Within PET-OMAD-S (machine-learned potential), Ca substituting for La in La2C2N4O (C2/c) (1 in 8) is found to have a substitution energy of 0.44 eV. Within revTPSS, As substituting for Ge in GeSi7 (R-3m) (under +0.8% of biaxial strain in the (0001) plane ({111} on the underlying cubic axes), 1 in 4) (remark: doubtful: it includes the strain energy of another functional's geometry) is found to have a substitution energy of -0.23 eV. Within r²SCAN, a Nb_Mo center (site 2 of 2) in Mo2Ru3Co3 (No. 187) (1 out of 6) is found to have a substitution energy of -0.38 eV. Ag substituting for Cu in L12 AuCu3 (Pm-3m) (1 in 24) was studied in PBEsol+D3(BJ) (remark: doubtful: it includes the strain energy of another functional's geometry), where its substitution energy equals 0.35 eV. Within HSE, Mo substituting for Ti in B11 TiAu (P4/nmm) (1 in 16) is found to have a substitution energy of 1.33 eV. Within DFT-LDA, a Pt_Au center in HfAu2Al (No. 225) (1 out of 16) (remark: doubtful: it includes the strain energy of another functional's geometry) is found to have a substitution energy of -1.14 eV. A Cu_Mg center (11-fold site) in beta′-Mg9Si5 (1 out of 18) was studied in r²SCAN, where its substitution energy equals 0.97 eV. Within N12, Cs substituting for Ba in BaCa2Mg (C2/m) (1 in 8) (remark: doubtful: it includes the strain energy of another functional's geometry) is found to have a substitution energy of 1.32 eV. Within BLYP, a Se_I center (site 1 of 2) in cesium chromium triiodide (No. 60) (1 out of 24) (remark: doubtful: it includes the strain energy of another functional's geometry) is found to have a substitution energy of 0.23 eV. Within GGA-PBEsol, a Li_As center in Cu3AsS4 (No. 215) (1 out of 8) is found to have a substitution energy of -0.77 eV. Within r²SCAN, N substituting for O (4-fold site) in NiCu3O6 (Cmmm) (1 in 18) (remark: doubtful: the cell's symmetry or starting geometry may have kept it from a lower structure) is found to have a substitution energy of 3.42 eV. A N_O center in BaIn2O4 (No. 141) (1 out of 16) was studied in WC (remark: doubtful: it includes the strain energy of another functional's geometry), where its substitution energy equals 4.39 eV. A Ge_Ga center in Cu2MnGaSe4 (No. 121) (1 out of 4) was studied in mBEEF (remark: doubtful: it includes the strain energy of another functional's geometry), where its substitution energy equals 0.73 eV. Within PET-OMat-S (machine-learned potential), a Se_N center in calcium magnesium nitride (No. 164) (1 out of 12) is found to have a substitution energy of 0.50 eV. Within rMS-RPBEl, Ag substituting for Ti in L12 TiPt3 (Pm-3m) (1 in 8) (remark: doubtful: it includes the strain energy of another functional's geometry) is found to have a substitution energy of 2.66 eV. Within HSE, As substituting for Zn in stannite Cu2ZnSiTe4 (I-42m) (1 in 4) (remark: doubtful: it includes the strain energy of another functional's geometry) is found to have a substitution energy of 2.71 eV. A Sb_Ge center in Li2SnGeS4 (No. 8) (1 out of 4) was studied in HSE, where its substitution energy equals 1.94 eV. A Sn_Nb center in BFN (No. 225) (1 out of 4) was studied in HSE (remark: not the ground state; doubtful: it includes the strain energy of another functional's geometry), where its substitution energy equals 6.87 eV. Within r²SCAN+D3(BJ)-ATM, a Lu_Hf center (site 2 of 3) in Hf3ZrS5Se3 (No. 156) (1 out of 9) is found to have a substitution energy of 0.38 eV. A Cl_Te center (next to 3 Be and 1 Zn) in Be3HgZn2Te6 (No. 156) (1 out of 18) was studied in MS1 (remark: doubtful: it includes the strain energy of another functional's geometry), where its substitution energy equals 1.13 eV. A Mg_Na center in NaInGe (No. 216) (1 out of 8) was studied in HSE (remark: doubtful: it includes the strain energy of another functional's geometry), where its substitution energy equals 0.36 eV. A Ru_Rh center in Sr2Rh2Ga3 (No. 12) (1 out of 8) was studied in r²SCAN, where its substitution energy equals 1.05 eV. Within r²SCAN+D3(BJ)-ATM, substitutional boron on the zinc site (site 2 of 4) in mercury zinc telluride Hg3Zn4Te7 (P1, No. 1) (1/8 substitution) (remark: doubtful) is found to have a substitution energy of 3.43 eV. Within HSE, a Na_Ta center in M-type gadolinium tantalate (No. 15) (1 out of 4) (remark: doubtful: it includes the strain energy of another functional's geometry) is found to have a substitution energy of 14.60 eV. Within r²SCAN, Se substituting for Te in Na2SiTeO6 (R3) (1 in 4) (remark: doubtful: two programs disagree under PBEsol) is found to have a substitution energy of 2.19 eV. An Y_La center (6-fold site) in La4Ti3O12 (No. 148) (1 out of 12) was studied in r²SCAN, where its substitution energy equals 0.19 eV. Within PBEsol+D3(BJ), a Bi_Sn center in strontium stannate (No. 63) (1 out of 6) (remark: doubtful: it includes the strain energy of another functional's geometry) is found to have a substitution energy of 2.80 eV. Within HSE, a Mn_Cu center (site 1 of 4) in zeta-Cu10Sn3 (No. 176) (1 out of 20) is found to have a substitution energy of 0.09 eV. A Cd_Mg center (site 2 of 2) in Mg4ScSe5 (No. 139) (1 out of 20) was studied in HSE (remark: doubtful: it includes the strain energy of another functional's geometry), where its substitution energy equals 1.56 eV. Within PET-OMat-S (machine-learned potential), Li substituting for Cd in Mg2CdHgSe4 (P3m1) (1 in 4) is found to have a substitution energy of -0.47 eV. A Zn_In center in MgCu4In (No. 216) (1 out of 4) was studied in r²SCAN+rVV10, where its substitution energy equals 0.50 eV. Ni substituting for Ta (site 2 of 2) in 6R-TaS2 (R3m) (1 in 8) was studied in MACE-MPA-0 (machine-learned potential) (remark: doubtful: it includes the strain energy of another functional's geometry), where its substitution energy equals 3.46 eV.